Calculated properties

* beta-cristobalite SiO2 in #122, -2.4% biaxial strain in the (100) plane: HSE06 hybrid DFT (remark: doubtful: two programs disagree under PBEsol) εzz (z normal to the (100) plane) -0.613 %
* Hf2STe3 in #12, +3% biaxial strain in the (100) plane: r2SCAN+D3(BJ) εzz (z normal to the (100) plane) -1.896 %
* Ag3P11 in #8, +2% biaxial strain in the (100) plane: r2SCAN meta-GGA εzz (z normal to the (100) plane) -0.957 %
* WSr2O4 in #139, +1% biaxial strain in the (100) plane: r2SCAN meta-GGA εzz (z normal to the (100) plane) -0.881 %
* NpSi in #11, +1.5% biaxial strain in the (100) plane: DFT (PBEsol) εzz (z normal to the (100) plane) -0.968 %
* HgCl2 in #62, +3% biaxial strain in the (100) plane: HSE06+D3 εzz (z normal to the (100) plane) -1.376 %